DFT results

Q: What does LAK on r²SCAN geometries give for an O atom (bonded to 2 Ga and 1 Zn; 2.76 Å from the defect) at an O vacancy holding one H (charge +1; as H on metal; the missing O was bonded to 2 Ga and 2 Zn; nearest metals Ga at 1.8 Å, Zn at 2.1 Å, Ga at 2.4 Å, Zn at 2.6 Å and Ga at 3.4 Å) in amorphous Ga-Zn mixed oxide with a molar Ga-to-Zn ratio of 2:1 (remark: such values missed their lab check; a learned potential made the glass)?
A: The ¹⁷O quadrupole coupling constant (C_Q) is 5.12 MHz.

Q: What does DFT (r2SCAN) give for an O atom (bonded to 3 In and 1 Zn; 3.34 Å from the defect) at an O vacancy (charge 0; the missing O was bonded to 1 In, 1 Ga and 1 Zn; nearest metals Ga at 1.7 Å, Zn at 1.8 Å, In at 2.4 Å, Zn at 3.2 Å and In at 3.4 Å) in amorphous InGaZnO4 (remark: such values missed their lab check; a learned potential made the glass)?
A: The ¹⁷O quadrupole coupling constant (C_Q) is 4.77 MHz and the electric field gradient asymmetry parameter is 0.47.

Q: What does HSE06 on r²SCAN geometries give for an O atom (bonded to 2 In and 1 Ga; 2.85 Å from the defect) at an O vacancy (charge 0; the missing O was bonded to 2 In and 1 Ga; nearest metals Ga at 1.7 Å, In at 1.9 Å, In at 2.0 Å, Ga at 3.7 Å and In at 3.7 Å) in amorphous In-Ga oxide (In:Ga = 1:1) (remark: such values missed their lab check; a learned potential made the glass; the structure isn't a minimum in HSE06)?
A: The ¹⁷O quadrupole coupling constant (C_Q) is 5.57 MHz.

Task: estimate the LAK on r²SCAN geometries result for an O atom (bonded to 1 Ga and 2 Zn; 3.65 Å from the defect) at interstitial H (charge +1; as a hydroxyl; nearest metals Zn at 2.4 Å, Zn at 2.5 Å, In at 2.6 Å, Ga at 2.6 Å and In at 2.7 Å) in a-InGaZnO (In:Ga:Zn = 1:3:2) (remark: such values missed their lab check; a learned potential made the glass).
Answer: ¹⁷O quadrupole coupling constant (C_Q) 3.51 MHz

Q: What does DFT (r2SCAN) give for an O atom (bonded to 3 In; 3.07 Å from the defect) (the higher in coupling of 2 such) at an O vacancy holding one H (charge +1; as H on metal; the missing O was bonded to 4 In; nearest metals In at 1.9 Å, In at 2.2 Å, In at 2.3 Å, In at 2.5 Å and In at 3.7 Å) in amorphous In2O3 (a-In2O3) (remark: such values missed their lab check; a learned potential made the glass)?
A: The ¹⁷O quadrupole coupling constant (C_Q) is 5.49 MHz and the electric field gradient asymmetry parameter is 0.53.

Q: What does LAK on r²SCAN geometries give for an O atom (bonded to 1 In, 1 Ga and 1 Zn; 2.77 Å from the defect) at an O vacancy (charge 0; the missing O was bonded to 3 In and 1 Ga; nearest metals In at 1.8 Å, Ga at 1.9 Å, In at 2.6 Å, In at 3.4 Å and In at 3.6 Å) in a-InGaZnO (In:Ga:Zn = 2:1:1) (remark: such values missed their lab check; a learned potential made the glass)?
A: The ¹⁷O quadrupole coupling constant (C_Q) is 4.43 MHz.

Task: estimate the DFT (r2SCAN) result for an O atom (bonded to 1 Ga and 3 Zn; 2.80 Å from the defect) at interstitial H (charge -1; as H on metal; nearest metals Zn at 1.7 Å, In at 2.0 Å, Ga at 2.9 Å, Zn at 2.9 Å and Zn at 3.2 Å) in a-InGaZnO (In:Ga:Zn = 3:1:2) (remark: such values missed their lab check; a learned potential made the glass; usually not the lowest form at this charge).
Answer: ¹⁷O quadrupole coupling constant (C_Q) -2.52 MHz and electric field gradient asymmetry parameter 0.83

Task: estimate the LAK on r²SCAN geometries result for an O atom (bonded to 2 In and 1 Ga at 1.83 to 2.20 Å) in a-InGaZnO (In:Ga:Zn = 2:2:1) (defect-free, melt-quenched sample 6) (remark: such values missed their lab check; a learned potential made the glass).
Answer: ¹⁷O quadrupole coupling constant (C_Q) 3.51 MHz

Q: What does LAK on r²SCAN geometries give for an O atom (bonded to 2 In and 1 Zn at 1.94 to 2.06 Å) in a-InGaZnO (In:Ga:Zn = 4:2:3) (defect-free, melt-quenched sample 5) (remark: such values missed their lab check; a learned potential made the glass; the sign means little, as η is near 1)?
A: The ¹⁷O quadrupole coupling constant (C_Q) is -5.07 MHz.

Q: What does HSE06 on r²SCAN geometries give for an O atom (bonded to 2 In and 1 Zn; 3.21 Å from the defect) at an O vacancy holding one H (charge +1; as H on metal; the missing O was bonded to 3 In and 1 Zn; nearest metals Zn at 1.8 Å, In at 2.1 Å, In at 2.3 Å, In at 2.6 Å and In at 3.4 Å) in amorphous In-Zn mixed oxide with a molar In-to-Zn ratio of 2:1 (remark: such values missed their lab check; a learned potential made the glass)?
A: The ¹⁷O quadrupole coupling constant (C_Q) is 3.02 MHz.

Q: What does LAK on r²SCAN geometries give for an O atom (bonded to 1 In, 1 Ga and 2 Zn; 3.20 Å from the defect) at interstitial H (charge +1; as a hydroxyl; nearest metals Zn at 2.5 Å, Zn at 2.6 Å, In at 2.8 Å, Zn at 2.9 Å and Zn at 3.0 Å) in amorphous In-Ga-Zn oxide (In:Ga:Zn = 2:1:2) (remark: such values missed their lab check; a learned potential made the glass)?
A: The ¹⁷O quadrupole coupling constant (C_Q) is 1.44 MHz.

Q: What does HSE06 on r²SCAN geometries give for an O atom (bonded to 3 In at 2.09 to 2.15 Å) in a-InGaZnO (In:Ga:Zn = 3:1:1) (defect-free, melt-quenched sample 3) (remark: such values missed their lab check; a learned potential made the glass)?
A: The ¹⁷O quadrupole coupling constant (C_Q) is 4.21 MHz.

Task: estimate the LAK on r²SCAN geometries result for an O atom (neighbours Zn at 1.91 Å (which has 3 O), Zn at 1.96 Å (5 O), In at 2.08 Å (4 O); 2.77 Å from the defect) at an O vacancy (charge 0; the missing O was bonded to 1 In, 1 Ga and 2 Zn; nearest metals Ga at 1.7 Å, Zn at 1.7 Å, Zn at 1.9 Å, In at 2.8 Å and Ga at 3.5 Å) in a-InGaZnO (In:Ga:Zn = 1:3:6) (remark: such values missed their lab check; a learned potential made the glass).
Answer: ¹⁷O quadrupole coupling constant (C_Q) 5.37 MHz and electric field gradient asymmetry parameter 0.31

Q: What does HSE06 on r²SCAN geometries give for an O atom (bonded to 1 In and 2 Zn at 1.89 to 1.98 Å) in a-InGaZnO (In:Ga:Zn = 1:2:1) (defect-free, melt-quenched sample 2) (remark: such values missed their lab check; a learned potential made the glass)?
A: The ¹⁷O quadrupole coupling constant (C_Q) is 5.56 MHz.

Task: estimate the LAK on r²SCAN geometries result for an O atom (bonded to 1 In, 1 Ga and 2 Zn; 3.23 Å from the defect) at an O vacancy (charge +2; the missing O was bonded to 4 Zn; nearest metals Zn at 2.0 Å, Zn at 2.1 Å, Zn at 2.2 Å, Zn at 2.8 Å and Zn at 3.3 Å) in a-InGaZnO (In:Ga:Zn = 1:1:4) (remark: such values missed their lab check; a learned potential made the glass; the sign means little, as η is near 1).
Answer: ¹⁷O quadrupole coupling constant (C_Q) 2.10 MHz

Task: estimate the LAK on r²SCAN geometries result for an O atom (bonded to 1 In and 3 Zn; to 1 In and 4 Zn without the defect; 3.90 Å from the defect) at interstitial H (charge -1; as H on metal; nearest metals Zn at 1.6 Å, Zn at 1.9 Å, In at 2.7 Å, Zn at 2.9 Å and Zn at 2.9 Å) in amorphous In-Zn mixed oxide with a molar In-to-Zn ratio of 1:3 (remark: such values missed their lab check; a learned potential made the glass; usually not the lowest form at this charge; includes a lasting rearrangement of the glass).
Answer: ¹⁷O quadrupole coupling constant (C_Q) 2.73 MHz